DFT results

## GaLaMn in P4/nmm
hybrid DFT (HSE06) results
remark: not the ground state; doubtful
lowest optical-branch frequency at the BZ center (negative for an imaginary mode): 90.05 1/cm